Calculations on the gas-phase reaction Ag(hfac)(CNMe) → Ag(hfac) + CNMe (CNMe: methyl isocyanide, hfac: hexafluoroacetylacetonato) with a collision-limit estimate on ωB97M-V//PBE0-D3(BJ) (remark: not checked against measurements) yield an upper-bound log10 k(p→∞) at 200 °C, with k in s⁻¹ of 2.3, an upper-bound log10 k(p→∞) at 300 °C, with k in s⁻¹ of 4.9 and an upper-bound log10 k(p→∞) at 400 °C, with k in s⁻¹ of 6.7.
With a collision-limit estimate on ωB97M(2)//PBE0-D3(BJ), we obtain for the gas-phase reaction InH3(OMe2) → InH3 + Me2O (remark: not checked against measurements) an upper-bound log10 k(p→∞) at 200 °C, with k in s⁻¹ of 9.8, an upper-bound log10 k(p→∞) at 300 °C, with k in s⁻¹ of 10.9 and an upper-bound log10 k(p→∞) at 400 °C, with k in s⁻¹ of 11.7.
With a collision-limit estimate on ωB97M(2)//PBE0-D3(BJ), we obtain for the gas-phase reaction Nb(iBu)F4 → NbF4 + iBu (remark: not checked against measurements) an upper-bound log10 k(p→∞) at 200 °C, with k in s⁻¹ of -5.4, an upper-bound log10 k(p→∞) at 300 °C, with k in s⁻¹ of -1.0 and an upper-bound log10 k(p→∞) at 400 °C, with k in s⁻¹ of 2.1.
With a collision-limit estimate on PBE0-D3(BJ), we obtain for the gas-phase reaction SnMe3Cl → SnMe3 + Cl (remark: not checked against measurements) an upper-bound log10 k(p→∞) at 200 °C, with k in s⁻¹ of -28.6, an upper-bound log10 k(p→∞) at 300 °C, with k in s⁻¹ of -20.7 and an upper-bound log10 k(p→∞) at 400 °C, with k in s⁻¹ of -15.1.
Calculations on the gas-phase reaction RuCpCl(CO)2 → RuCpCl(CO) + CO with a collision-limit estimate on ωB97M-V//PBE0-D3(BJ) (remark: not checked against measurements) yield an upper-bound log10 k(p→∞) at 200 °C, with k in s⁻¹ of 2.4, an upper-bound log10 k(p→∞) at 300 °C, with k in s⁻¹ of 5.1 and an upper-bound log10 k(p→∞) at 400 °C, with k in s⁻¹ of 7.0.
With a collision-limit estimate on PBE0-D3(BJ), we obtain for the gas-phase reaction AlCl2(OtBu) → AlCl(OtBu) + Cl (remark: not checked against measurements) an upper-bound log10 k(p→∞) at 200 °C, with k in s⁻¹ of -35.5, an upper-bound log10 k(p→∞) at 300 °C, with k in s⁻¹ of -26.3 and an upper-bound log10 k(p→∞) at 400 °C, with k in s⁻¹ of -19.9.
Calculations on the gas-phase reaction VBr4 → VBr3 + Br with a collision-limit estimate on CCSD(T)//PBE0-D3(BJ) (remark: not checked against measurements; the program warned about an electronic state) yield an upper-bound log10 k(p→∞) at 200 °C, with k in s⁻¹ of -10.9, an upper-bound log10 k(p→∞) at 300 °C, with k in s⁻¹ of -6.0 and an upper-bound log10 k(p→∞) at 400 °C, with k in s⁻¹ of -2.5.
With a collision-limit estimate on CCSD(T)//PBE0-D3(BJ), we obtain for the gas-phase reaction GeH2(OMe2) → GeH2 + Me2O (remark: not checked against measurements) an upper-bound log10 k(p→∞) at 200 °C, with k in s⁻¹ of 9.3, an upper-bound log10 k(p→∞) at 300 °C, with k in s⁻¹ of 10.5 and an upper-bound log10 k(p→∞) at 400 °C, with k in s⁻¹ of 11.4.
Calculations on the gas-phase reaction PF2 → PF + F with a collision-limit estimate on r2SCAN-D4//PBE0-D3(BJ) (remark: not checked against measurements) yield an upper-bound log10 k(p→∞) at 200 °C, with k in s⁻¹ of -38.4, an upper-bound log10 k(p→∞) at 300 °C, with k in s⁻¹ of -28.9 and an upper-bound log10 k(p→∞) at 400 °C, with k in s⁻¹ of -22.2.
With a collision-limit estimate on ωB97M-V//PBE0-D3(BJ), we obtain for the gas-phase reaction PI2 → PI + I (remark: not checked against measurements) an upper-bound log10 k(p→∞) at 200 °C, with k in s⁻¹ of -5.3, an upper-bound log10 k(p→∞) at 300 °C, with k in s⁻¹ of -1.7 and an upper-bound log10 k(p→∞) at 400 °C, with k in s⁻¹ of 0.8.
Calculations on the gas-phase reaction TiPh(NMe2)3 → Ti(NMe2)3 + Ph with a collision-limit estimate on ωB97M(2)//PBE0-D3(BJ) (remark: not checked against measurements) yield an upper-bound log10 k(p→∞) at 200 °C, with k in s⁻¹ of -17.5, an upper-bound log10 k(p→∞) at 300 °C, with k in s⁻¹ of -11.1 and an upper-bound log10 k(p→∞) at 400 °C, with k in s⁻¹ of -6.6.
Calculations on the gas-phase reaction GeMe3(CF3) → GeMe2(CF3) + Me with a collision-limit estimate on CCSD(T)//PBE0-D3(BJ) (remark: not checked against measurements) yield an upper-bound log10 k(p→∞) at 200 °C, with k in s⁻¹ of -19.1, an upper-bound log10 k(p→∞) at 300 °C, with k in s⁻¹ of -12.5 and an upper-bound log10 k(p→∞) at 400 °C, with k in s⁻¹ of -7.8.
With a collision-limit estimate on CCSD(T)//PBE0-D3(BJ), we obtain for the gas-phase reaction ScCl2(OiPr) → ScCl2 + OiPr (remark: not checked against measurements) an upper-bound log10 k(p→∞) at 200 °C, with k in s⁻¹ of -38.4, an upper-bound log10 k(p→∞) at 300 °C, with k in s⁻¹ of -28.4 and an upper-bound log10 k(p→∞) at 400 °C, with k in s⁻¹ of -21.5.
Calculations on the gas-phase reaction GaH2(NMe2) → GaH(NMe2) + H with a collision-limit estimate on ωB97M(2)//PBE0-D3(BJ) (remark: not checked against measurements) yield an upper-bound log10 k(p→∞) at 200 °C, with k in s⁻¹ of -21.0, an upper-bound log10 k(p→∞) at 300 °C, with k in s⁻¹ of -14.4 and an upper-bound log10 k(p→∞) at 400 °C, with k in s⁻¹ of -9.7.
With a collision-limit estimate on ωB97M-V//PBE0-D3(BJ), we obtain for the gas-phase reaction As(NMe2)2 → As(NMe2) + NMe2 (remark: not checked against measurements; spin-contaminated; a ground state's spin is unsure) an upper-bound log10 k(p→∞) at 200 °C, with k in s⁻¹ of -6.7, an upper-bound log10 k(p→∞) at 300 °C, with k in s⁻¹ of -2.2 and an upper-bound log10 k(p→∞) at 400 °C, with k in s⁻¹ of 0.8.
Calculations on the gas-phase reaction Li(mmp) → Li + mmp (mmp: 1-methoxy-2-methyl-2-propoxo) with a collision-limit estimate on ωB97M(2)//PBE0-D3(BJ) (remark: not checked against measurements) yield an upper-bound log10 k(p→∞) at 200 °C, with k in s⁻¹ of -28.9, an upper-bound log10 k(p→∞) at 300 °C, with k in s⁻¹ of -20.9 and an upper-bound log10 k(p→∞) at 400 °C, with k in s⁻¹ of -15.3.
Calculations on the gas-phase reaction [V(NH2)4]2 → 2 V(NH2)4 with a collision-limit estimate on r2SCAN-D4//PBE0-D3(BJ) (remark: not checked against measurements; a ground state's spin is unsure; at the collision or kT/h limit) yield an upper-bound log10 k(p→∞) at 300 °C, with k in s⁻¹ of 13.1 and an upper-bound log10 k(p→∞) at 400 °C, with k in s⁻¹ of 13.1.
Calculations on the gas-phase reaction SiF3(NHtBu) → SiF3 + NHtBu with a collision-limit estimate on PBE0-D3(BJ) (remark: not checked against measurements) yield an upper-bound log10 k(p→∞) at 200 °C, with k in s⁻¹ of -30.6, an upper-bound log10 k(p→∞) at 300 °C, with k in s⁻¹ of -21.8 and an upper-bound log10 k(p→∞) at 400 °C, with k in s⁻¹ of -15.6.
With a collision-limit estimate on r2SCAN-D4//PBE0-D3(BJ), we obtain for the gas-phase reaction GaMe(OH)2 → Ga(OH)2 + Me (remark: not checked against measurements) an upper-bound log10 k(p→∞) at 200 °C, with k in s⁻¹ of -14.3, an upper-bound log10 k(p→∞) at 300 °C, with k in s⁻¹ of -8.7 and an upper-bound log10 k(p→∞) at 400 °C, with k in s⁻¹ of -4.8.
With a collision-limit estimate on CCSD(T)//PBE0-D3(BJ), we obtain for the gas-phase reaction GaH2(iPr) → GaH2 + iPr (remark: not checked against measurements) an upper-bound log10 k(p→∞) at 200 °C, with k in s⁻¹ of -12.8, an upper-bound log10 k(p→∞) at 300 °C, with k in s⁻¹ of -7.3 and an upper-bound log10 k(p→∞) at 400 °C, with k in s⁻¹ of -3.5.
With a collision-limit estimate on CCSD(T)//PBE0-D3(BJ), we obtain for the gas-phase reaction GaMe2(SiMe3) → GaMe2 + SiMe3 (remark: not checked against measurements) an upper-bound log10 k(p→∞) at 200 °C, with k in s⁻¹ of -14.2, an upper-bound log10 k(p→∞) at 300 °C, with k in s⁻¹ of -8.6 and an upper-bound log10 k(p→∞) at 400 °C, with k in s⁻¹ of -4.6.
With a collision-limit estimate on ωB97M-V//PBE0-D3(BJ), we obtain for the gas-phase reaction ZnBr → Zn + Br (remark: not checked against measurements) an upper-bound log10 k(p→∞) at 200 °C, with k in s⁻¹ of -2.8, an upper-bound log10 k(p→∞) at 300 °C, with k in s⁻¹ of 0.1 and an upper-bound log10 k(p→∞) at 400 °C, with k in s⁻¹ of 2.2.
Calculations on the gas-phase reaction [Ti(NCO)4]2 → 2 Ti(NCO)4 with a collision-limit estimate on ωB97M(2)//PBE0-D3(BJ) (remark: not checked against measurements) yield an upper-bound log10 k(p→∞) at 200 °C, with k in s⁻¹ of 11.4 and an upper-bound log10 k(p→∞) at 300 °C, with k in s⁻¹ of 12.7.
With a collision-limit estimate on ωB97M(2)//PBE0-D3(BJ), we obtain for the gas-phase reaction Si(NEt2)(OMe)3 → Si(NEt2)(OMe)2 + OMe (remark: not checked against measurements) an upper-bound log10 k(p→∞) at 200 °C, with k in s⁻¹ of -37.0, an upper-bound log10 k(p→∞) at 300 °C, with k in s⁻¹ of -27.2 and an upper-bound log10 k(p→∞) at 400 °C, with k in s⁻¹ of -20.2.